Calculated properties

Calculations on the reaction AlCpI2* → AlCpI* + I* on Al/Sc-terminated Al3Sc(111) with rev-vdW-DF2 (remark: this method puts whole depositions too far uphill) yield a reaction energy for separately adsorbed reactants and products of -0.12 eV.
Calculations on the reaction CH2CC* + O* → CHCC* + OH* on Co(0001) with optB88-vdW//rev-vdW-DF2 (remark: not checked against measurements) yield a reaction energy for separately adsorbed reactants and products of 0.50 eV.
Calculations on the loss of one F atom from adsorbed ZnF2 to the Ru(0001) surface, leaving ZnF* and F* with RPBE//rev-vdW-DF2 (remark: this method puts whole depositions too far uphill) yield a reaction energy for separately adsorbed reactants and products of -0.24 eV.
Calculations on the surface reaction CH2NH* → CH2N* + H* on the Si-terminated MnP-type RhSi(011) surface (axes b < a < c) with rev-vdW-DF2 (remark: not checked against measurements) yield a reaction energy for separately adsorbed reactants and products of 0.37 eV.
With optB88-vdW//rev-vdW-DF2, we obtain for the step in which surface-bound Al(N(CH3)2)2 and RhCl(CO)2 react to leave Al(N(CH3)2)2Cl and Rh(CO)2 bound to the (110) face of RhAl terminated by aluminum and rhodium (remark: this method puts whole depositions too far uphill) a reaction energy for separately adsorbed reactants and products of -1.05 eV.
Calculations on the reaction HCHO* → CH2* + O* on Ru/Si-terminated CsCl-type RuSi(110) with r2SCAN+rVV10//rev-vdW-DF2 (remark: not checked against measurements) yield a reaction energy for separately adsorbed reactants and products of -0.58 eV.
Calculations on the reaction AlBrI2* → AlI2* + Br* on Al-terminated Al3Ta(110) with r2SCAN+rVV10//rev-vdW-DF2 (remark: this method puts whole depositions too far uphill) yield a reaction energy for separately adsorbed reactants and products of 0.37 eV.
Calculations on breakdown of CH3C(CH2)(CH3)NH2 already adsorbed on N/Ti-terminated TiN(100) into CH3C(CH2)CH3* and NH2* with r2SCAN+rVV10//rev-vdW-DF2 (remark: not checked against measurements) yield a reaction energy for separately adsorbed reactants and products of 0.15 eV.
Calculations on the reaction Ir(EtCp)(CO)2* + O* → Ir(cyclo[C(CHCH3)CHCHCHCH])(CO)2* + OH* on Ir(111) with optB88-vdW//rev-vdW-DF2 (remark: this method puts whole depositions too far uphill) yield a reaction energy for separately adsorbed reactants and products of -0.28 eV.
Calculations on the loss of one O atom from adsorbed MoOBr to the Mo(110) surface, leaving MoBr* and O* with r2SCAN+rVV10//rev-vdW-DF2 (remark: this method puts whole depositions too far uphill) yield a reaction energy for separately adsorbed reactants and products of -0.04 eV.
Calculations on the reaction PH* → H* + P* on Si-terminated NiSi2(111) with RPBE//rev-vdW-DF2 (remark: not checked against measurements) yield a reaction energy for separately adsorbed reactants and products of -0.57 eV.
With optB88-vdW//rev-vdW-DF2, we obtain for NH3* dissociation to NH2* + H* on NH/Rh(111) with 7.9 NH species/nm² (1.01 nm² cell) (remark: not checked against measurements; the layer rearranges into a higher form than its reference, and a lower one may exist) a reaction energy for separately adsorbed reactants and products of 0.93 eV.